Computed values

When P on W's site in free-standing monolayer 2H-WS2 is calculated with DFT-HSE06, the largest stable q (signed) is 1 e and the stable charge state, min. is -1 e.
When interstitial Co in monoclinic As2Se3 [P21/c] is calculated with DD-RSH-CAM (remark: a lower state may be missing; less sure for a partly filled d or f shell; a charge may not be stable; this method missed its lab check), the (+/2+) double donor level above the valence band is 1.51 eV, the (+/2+) double donor level below the conduction band is 0.64 eV, the (0/+) donor level above the valence band is 1.56 eV and the (0/+) donor level below the conduction band is 0.59 eV.